trigonal nickel rhodium iridium oxide (NiRhIrO<sub>6</sub>) (P-31c)
functional: r2SCAN+U
site moments (Ni): -1.60 μB
site moments (Rh): 0.56 μB
site moments (Ir): 0.89 μB
site moments (O): 0.26 μB

rhombohedral sodium lithium neptunium bromide (Na<sub>2</sub>LiNpBr<sub>6</sub>) (R3)
functional: r2SCAN+U
site moments (Np): 3.77 μB